1. AlInPSb (R3m), uniaxial strain ε = +2.4% along [1-100]: DFT (r2SCAN) lowest ω_opt(Γ) (< 0 if imaginary) 33.01 1/cm
2. IrCsTe2 (P-3m1): DFT (PBEsol) theoretical bandgap energy 0.85 eV
3. ordered GeSe0.75S0.25 (Pm): r²SCAN+rVV10 V/N 23.0 Å^3/atom
4. HgIn2SnI4 (C2/m): r²SCAN+SOC heat of formation -0.56 eV atom⁻¹
5. InAg5 (P2/m): PET-OMAD-S (machine-learned potential) highest Gamma-point phonon wavenumber of the calculated cell 171.4 1/cm
6. manganese ditelluride (P6_3/mmc): vdW-DF2 (remark: not the ground state) density of states within about 0.2 eV of the Fermi energy 0.452 states/eV per atom, near-EF spin polarization 74.27 %, max. atomic spin moment ms 3.307 μB; vs measured: MnTe2 (cubic, Pa-3): ordered moment 5 μB (for Mn, 4.2 K)
7. Mg2SrP2O8 (R-3): MGGAC (remark: doubtful) mh* (harmonic average over directions) 2.521 m_e
8. Hg3MgS2Se2 (R3m): DFT (PBEsol) G_VRH 14.91 GPa, polycrystalline Young's modulus (Hill) 40.94 GPa, c11 79.52 GPa, c12 43.95 GPa, c13 38.62 GPa, c33 83.27 GPa
9. Zn3HgSTe3 (P3m1), (10-10) biaxial strain, ε = +0.8%: DFT (PBEsol) V/N 27.4 Å^3/atom
10. PbSr3S4 (P4/mmm): DFT (PBEsol) B0 55 GPa
11. GaIn4P4As (I-4m2): DFT (LDA) V/N 24.3 Å^3/atom
12. CdZn2BeSe4 (P-42m), fixed BeZn2CdS4 cell: DFT (r2SCAN) static εr 8.2
13. GaInLi2Te4 (I-4): DD-PBE0 theoretical bandgap energy 2.45 eV
14. Sr2BaSb2 (P-3m1): GLLB-SC mh* (harmonic average over directions) 0.348 m_e
15. GeSi6C (R3m), [1-100] axis strained by +2.4%, remaining dimensions unchanged: DFT (PBEsol) (remark: without LO-TO splitting) highest-frequency Γ mode without LO–TO splitting 726 1/cm
16. Sc4Co (I4/m), +1% biaxial strain in the (100) plane: DFT (PBEsol) density of states within about 0.2 eV of the Fermi energy 1.216 states/eV per atom, E(ε) − E(0) 1.019 meV per atom, average in-plane stress (tensile positive) 0.810 GPa